Simulation summary

hexagonal AgPt (No. 187) was studied in LDA, where its volume equals 15.3 Å³ per atom.